- K3GeF7 in P4/mbm, start: r²SCAN: G0W0 from r2SCAN smallest direct quasiparticle gap from G0W0 on top of r2SCAN 9.98 eV, difference between the direct and fundamental band gaps (G0W0 from r2SCAN) 0.00 eV
- RePbO4Cl in Pmn2_1: r2SCAN, static, by perturbation theory static Kurtz–Perry effective NLO coefficient d_KP 1.69 pm/V, largest static nonlinear optical coefficient d for parallel polarisations 2.40 pm/V